Computed values

* O vacancy near the interface of a SiO$_{2}$ layer on the polar faces of GaN, 3.0 Å into the amorphous SiO2 from interface 1, the Ga face, (0001), of GaN against SiO2, total charge +1, reaction: Si-H-Si → Si-Si + H on a nearby anion: HSE06 + transition-state theory with a kT/h prefactor (remark: one path at one site in one model; the products have a lower arrangement; not checked against measurements) log10(k$_{rev}$/s⁻¹) with zero-point energy correction at 125 °C -6.4, log10(k$_{rev}$/s⁻¹) with zero-point energy correction at 400 °C 1.7
* surface reaction CH$_{3}$C(O)CHC(CH$_{2}$)O(ads) + O(ads) → CH$_{2}$C(O)CHC(CH$_{2}$)O(ads) + OH(ads) on Ir(100): RPBE//rev-vdW-DF2 (remark: not checked against measurements) reaction energy with each species adsorbed separately -0.43 eV
* MgF$_{2}$ (bulk) (space group P42/mnm), etch reaction MgF2(s) + NH3(g) → MgF(NH2)(g) + HF(g): HSE06-D3(BJ)//r²SCAN+rVV10 (remark: only r2SCAN+rVV10 has a lab check's verdict) energy change of the overall reaction per etched atom 5.49 eV
* the aqueous cleavage of the Hf-O bond of Hf(OH)F2-OHf(OH)3 (a cluster model of HfO2) by HF with H3O⁺, 3 further explicit waters, etchant at 1 mol/L, its parts already together, a path on which the metal first binds the new group: ωB97M-V/SMD//B3LYP-D4 (remark: this method missed its lab check; the metal has fewer neighbors than in many solids, so may react far more easily than its film; the metal may hold too few waters; ωB97M-V's barriers on metals are below measured ones; forms with a further bridge, which can be much lower, were left out) effective activation Gibbs energy at 25 °C (maximum rise above the lowest preceding minimum, reactants included) 56.8 kJ/mol, log₁₀(k$_{TST}$/s⁻¹) per bond (25 °C, [preassociated etchant] = 1 M) 2.8
* amorphous 3:1:1 indium-gallium-zinc oxide, Ga atom (bonded to 4 O; 2.70 Å from the defect) at interstitial H (charge -1; as a hydroxyl; nearest metals Zn at 2.5 Å, Ga at 2.7 Å, In at 2.7 Å, Zn at 2.7 Å and In at 2.9 Å): LAK on r²SCAN geometries (remark: such values missed their lab check; a learned potential made the glass; it may ionize in a larger cell; metals trap two of the electrons, and in HSE06 such forms are almost never as stable as charge +1; the sign means little, as η is near 1) ⁷¹Ga QCC (C_Q) -11.4 MHz
* hydroxylated ($\bar{1}$11) face of monoclinic-phase HfO$_{2}$ bearing 2.3 terminal and 2.3 bridging OH groups per square nanometer, surface Hf atom (bonded to 6 O, and to Cl of the adsorbate; 1.6 Å below the adsorbate-free surface's top heavy atom; one of 2 alike) beside intact adsorbed NbCl5, coverage 0.76 × 10¹⁴ cm⁻²: r²SCAN ΔSCF on r²SCAN+rVV10 geometries (remark: its lab check passed, but had no case like this; its calibration, in a metal, may not carry over; a bond of the surface opens; less sure for a transition metal in a compound) Hf 4f7/2 core-level binding energy (CLBE, from the surface's pre-adsorption vacuum level, aligned to one measured peak) 21.52 eV
* exchange reaction ZnH(C$_{2}$H$_{5}$)(g) + SiH$_{4}$(g) → ZnH$_{2}$(g) + SiH$_{3}$CH$_{2}$CH$_{3}$(g): PW6B95-D3(BJ)//ωB97X-D3(BJ) (remark: not checked against measurements) H(TS) − H(separated reactants) at 298 K on the singlet (S = 0) surface 120.8 kJ/mol
* reaction NiCp(NO)* → Ni(NO)* + (Cp)* on Si-terminated NiSi2(111) precovered with 5.2 I per nm², simulation cell of 1.15 nm² in the surface plane: optB88-vdW//rev-vdW-DF2 (remark: the same calculation in rev-vdW-DF2 missed its lab check on clean surfaces' barriers; it binds differently on the clean surface) ΔE$_{a}$,app (covered − clean), with gas-phase reference states 1.37 eV